First-principles data

Calculations on Rb2CaMgAs2 in P-4m2, no. 115 with DFT-LDA (remark: without LO-TO splitting) yield a top zone-centre optical mode of 258 cm-1.

Calculations on Zn3Se2Te in P3m1, no. 156 with r²SCAN (remark: without LO-TO splitting) yield a top zone-centre optical mode of 238 cm-1.

With r²SCAN, we obtain for Sr2InTaO6 in Fm-3m, no. 225 (remark: without LO-TO splitting) a top zone-centre optical mode of 877 cm-1.

Calculations on LaIr3Cu2 in P6/mmm, no. 191 with MACE-MPA-0 (machine-learned potential) (remark: without LO-TO splitting) yield a top zone-centre optical mode of 219 cm-1.

With GGA-PBEsol, we obtain for ScTi2RuN in I4/mcm, no. 140 (remark: without LO-TO splitting) a top zone-centre optical mode of 590 cm-1.

Calculations on La2Pd2PBiO2 in P4mm, no. 99 (under 2.5 GPa) with r²SCAN (remark: without LO-TO splitting) yield a top zone-centre optical mode of 390 cm-1.

With Stillinger-Weber (force field), we obtain for Hg6S3Se2Te in P3m1, no. 156 (remark: without LO-TO splitting) a top zone-centre optical mode of 338 cm-1.

With PET-MAD-S 1.6 (machine-learned potential), we obtain for In2Al5As5P2 in R3m, no. 160 (remark: without LO-TO splitting) a top zone-centre optical mode of 398 cm-1.